the (30-2) CaCu<sub>4</sub>P<sub>2</sub> surface (P2<sub>1</sub>/c) was studied in DFT-r2SCAN, where its surface energy γ equals 0.98 J/m2. YSc<sub>2</sub>Te (Cmcm) was studied in r²SCAN+rVV10 (remark: the magnetic order is undecided), where its magnetic moment equals 0.23 μB/atom. delafossite LaCuO<sub>2</sub> was studied in r²SCAN+rVV10, where its density ρ equals 5.43 g cm⁻³, its energy above the convex hull of competing phases equals 56 meV per atom and its cohesive energy of the solid equals 6.02 eV per atom. Cu<sub>3</sub>ZnV<sub>4</sub>O<sub>14</sub> (P1) was studied in Boltzmann equation in r²SCAN+U, where its coherence fraction κ<sub>C</sub>/κ<sub>L</sub> at 300 K (r2SCAN+U, BTE) equals 43.00 % and its r2SCAN+U average phonon linewidth-to-frequency ratio at 300 K equals 5.7 %. Within r²SCAN+rVV10, InSnSe (R-3m) (orbitals: In Se Sn) is found to have a theoretical E<sub>g</sub> (freestanding monolayer) of 0.00 eV. Sr4Tl2N (I41/amd) was studied in DFT-r2SCAN, where its magnetic moment equals 0.00 μB/atom. Within DFT-r2SCAN, Cu<sub>3</sub>PSe<sub>2</sub>S<sub>2</sub> (Pmn2<sub>1</sub>) is found to have a high-frequency dielectric constant ε<sub>∞</sub> (r2SCAN) of 10.15. CuHg<sub>2</sub>InS<sub>4</sub> (Pmn2<sub>1</sub>) was studied in DFT-HSE06, where its theoretical bandgap equals 0.72 eV.